| formula | space group | case | functional | remark | result |
|---|---|---|---|---|---|
| Sr<sub>2</sub>BaSb<sub>2</sub> | Cmc2<sub>1</sub> | - | PET-OMat-S (machine-learned potential) | - | formation energy -1.00 eV/atom |
| Sn<sub>2</sub>SiGe<sub>3</sub>N<sub>8</sub> | Cm | - | DFT-PBEsol | - | average volume per atom 10.8 Å³ per atom |
| Ga<sub>4</sub>ZnCdO<sub>8</sub> | F-43m | uniaxial [001] strain of +3% | PET-OMAD-S (machine-learned potential) | - | E(ε) − E(0) 3.243 meV/atom; uniaxial stress (+ tensile, − compressive) 3.193 GPa |
| WTa | Cmme | - | DFT-r2SCAN | - | average volume per atom 16.9 Å³ per atom |
| MoSSe | - | two-dimensional (2D) nanosheet | Stillinger-Weber (force field) | - | wavenumber of the lowest-lying optical phonon at the Brillouin zone centre (negative if imaginary) 134.1 1/cm |
| Mo<sub>3</sub>Nb<sub>2</sub>Hf<sub>3</sub>N<sub>8</sub> | Pm | uniaxial [100] strain of +1.5% | DFT-PBEsol | - | distance from Hf to its farthest first-shell neighbor 2.296 Å; average transverse strain -0.400 % |
| LuVS4 | I41/amd | -3% uniaxial strain along [110], other dimensions held | DFT-PBEsol | - | effective mass of electrons 0.48 m0 |
| PdIrSi<sub>2</sub> | Pmn2<sub>1</sub> | - | SevenNet-0 (machine-learned potential) | doubtful: it relaxed to a cell whose proportions differ from the given one's by over 8% | average volume per atom 14.7 Å³ per atom |